Simulation summary

Task: estimate the r2SCAN+rVV10 result for Sr6AgN in C2/m, no. 12.
Answer: shear modulus 10.1 GPa, Young's modulus 25.7 GPa, Poisson ratio 0.27, density 3.42 g/cm³, hydrostatic bulk modulus 18.0 GPa and universal anisotropy index 0.56

Q: What does r²SCAN give for Ti4V2Mo in R-3m, no. 166?
A: The shear modulus is 47.3 GPa, the Young's modulus is 126 GPa, the Poisson ratio is 0.34, the density is 5.77 g/cm³, the hydrostatic bulk modulus is 129 GPa and the universal anisotropy index is 0.18.

Task: estimate the r²SCAN result for Lu2Ti2O5Se2 in I4/mmm, no. 139.
Answer: shear modulus 47.7 GPa, Young's modulus 115 GPa, Poisson ratio 0.20, density 6.68 g/cm³, hydrostatic bulk modulus 35.0 GPa and universal anisotropy index 6.2

Q: What does r²SCAN give for RuIrGaGe in F-43m, no. 216?
A: The shear modulus is 78.4 GPa, the Young's modulus is 212 GPa, the Poisson ratio is 0.35, the density is 13.1 g/cm³, the hydrostatic bulk modulus is 238 GPa and the universal anisotropy index is 0.93.

Task: estimate the r²SCAN result for Hf6CN in P-31c, no. 163.
Answer: shear modulus 75.5 GPa, Young's modulus 195 GPa, Poisson ratio 0.29, density 12.8 g/cm³, hydrostatic bulk modulus 154 GPa and universal anisotropy index 0.31

Q: What does r2SCAN+U give for BaFeF5 in P21/c?
A: The shear modulus is 22.7 GPa, the Young's modulus is 59.9 GPa, the Poisson ratio is 0.32, the density is 4.46 g/cm³, the hydrostatic bulk modulus is 54.1 GPa and the universal anisotropy index is 1.6.
Measurements on BaFeF5 (phase not stated) find a density of 4.49 g/cm³ (tetragonal, directly measured density).

Task: estimate the r²SCAN result for LaYCo2Si4 in Pm, no. 6.
Answer: shear modulus 72.6 GPa, Young's modulus 182 GPa, Poisson ratio 0.25, density 5.59 g/cm³, hydrostatic bulk modulus 123 GPa and universal anisotropy index 0.14

Task: estimate the r²SCAN result for InAl3P4 in P-43m, no. 215.
Answer: shear modulus 46.2 GPa, Young's modulus 117 GPa, Poisson ratio 0.27, density 3.05 g/cm³, hydrostatic bulk modulus 84.5 GPa and universal anisotropy index 0.53

Task: estimate the r²SCAN result for Y3Rh9In3Si2 in P-62m, no. 189.
Answer: shear modulus 62.7 GPa, Young's modulus 166 GPa, Poisson ratio 0.32, density 9.21 g/cm³, hydrostatic bulk modulus 158 GPa and universal anisotropy index 0.65

Q: What does r²SCAN give for Na3AlH6 in P2_1/c, no. 14?
A: The shear modulus is 22.1 GPa, the Young's modulus is 54.2 GPa, the Poisson ratio is 0.23, the density is 1.52 g/cm³, the hydrostatic bulk modulus is 33.1 GPa and the universal anisotropy index is 0.30.
As measured, it has a density of 1.455 g/cm³.

Task: estimate the r²SCAN result for Hf5Au3 in P4/mmm, no. 123.
Answer: shear modulus 45.4 GPa, Young's modulus 123 GPa, Poisson ratio 0.36, density 15.3 g/cm³, hydrostatic bulk modulus 145 GPa and universal anisotropy index 2.7

Task: estimate the r²SCAN result for CaBi2InO6 in R3, no. 146.
Answer: shear modulus 39.8 GPa, Young's modulus 107 GPa, Poisson ratio 0.35, density 7.51 g/cm³, hydrostatic bulk modulus 111 GPa and universal anisotropy index 0.31